{"compound": "wurtzite AlN", "space_group": "P6_3mc, No. 186", "system": "Pt_Al defect, total magnetic moment 1 μB for q = -2 and 0 μB for q = -3", "method": "HISS", "remark": "such values missed their lab check", "vertical emission energy if radiative (electron capture at charge -2) [eV]": 0.65, "vertical photoionization energy (electron release from charge -3) [eV]": 2.79, "vertical emission energy if radiative (hole capture at charge -3) [eV]": 3.83, "vertical photoionization energy (hole release from charge -2) [eV]": 5.97}
{"compound": "rutile TiO2", "space_group": "P4_2/mnm, No. 136", "system": "Ru_Ti defect, total magnetic moment 2 μB for q = 0 and 1 μB for q = -1", "method": "DD-r²SCAN", "remark": "depends on the cell's size; such values missed their lab check", "vertical emission energy if radiative (electron capture at charge 0) [eV]": 0.55, "vertical photoionization energy (electron release from charge -1) [eV]": 1.93}